First-principles data

α-plumbic oxide; GAM (remark: doubtful: it includes the strain energy of another functional's geometry); formation energy -0.65 eV/atom [measured: formation enthalpy -63.2 kcal/mol (α, 298 K)]
MgZn₃SSe₃ (P3m1, #156); HSE06 hybrid DFT; formation energy -1.01 eV/atom
TiFe4Zn (F-43m), Ag substituting for Zn, 1 in 4; r2SCAN+rVV10 (remark: doubtful: it includes the strain energy of another functional's geometry); substitution energy 0.46 eV
CaRh₂Ge₂ (I4/mmm, #139), calcium-site hafnium (HfCa), 1 out of 5; rev-vdW-DF2; density of states within about 0.4 eV of the Fermi level 0.407 states/eV per atom
MoIr₄Cu₃Al₄ (C2, #5), neutral aluminum vacancy defect (VAl) (next to 5 Al, 5 Cu and 2 Ir), 36-atom cell, μi = μi(pure element); DFT (PBEsol); formation energy 1.81 eV
Au₃Cu₂ (C2/m, #12), (001) slab, 8.9 Å thick; BEEF-vdW (remark: doubtful: it includes the strain energy of another functional's geometry); surface energy 0.97 J/m2 [measured: Cu0.4Au0.6 (alloy): mean surface energy 0.91 J/m² (1123 K)]
K₃Ta₂PbO₉ (P3̄m1, #164), neutral lead-on-tantalum antisite (PbTa), cell size N_atoms = 30; r2SCAN+rVV10; density of states within about 0.4 eV of the Fermi level 0.589 states/eV per atom
In₄GaAl₃N₈ (Cm, #8), neutral nitrogen vacancy defect (VN) (site 6 of 8), 32-atom cell, μi = μi(pure element); DFT (PBEsol); formation energy 1.68 eV
Y₅NiAu₄ (P4/mmm, #123), (101) slab, 10.3 Å thick; r2SCAN+rVV10; surface energy 1.46 J/m2
Ca₂BiS (R3̄m, #166), (112̄0) slab, 4.0 Å thick; r2SCAN meta-GGA (remark: doubtful); density of states within about 0.2 eV of the Fermi level 0.087 states/eV per atom
BiIn₃Sb₂Te₉ (Cm, #8), two-dimensional structure, layer count 2; r2SCAN+rVV10+SOC (remark: doubtful); electron affinity 4.96 eV
Ca4Mg (Cc), neutral Mg vacancy, 30-atom cell; SOGGA; density of states within about 0.4 eV of the Fermi level 1.212 states/eV per atom